DFT results

Q: What does DFT-PBEsol give for a Zr substitutional on In in hexagonal InNi3 in P6_3/mmc (1 in 6)?
A: The density of states N(E) averaged over approximately E_F ± 0.4 eV is 1.148 states/eV per atom, the spin polarization ratio near the Fermi energy is -8.79 % and the highest spin moment of any atom is 0.096 Bohr magnetons.